Calculated properties

DFT-r2SCAN run on InTlSe₂O₆F₂ (space group Pm) (remark: doubtful: the cell and its end members may not have kept one structure) finished: InSeO₃F–TlSeO₃F mixing energy (P21/m endmembers as reference) = 7.134 meV atom⁻¹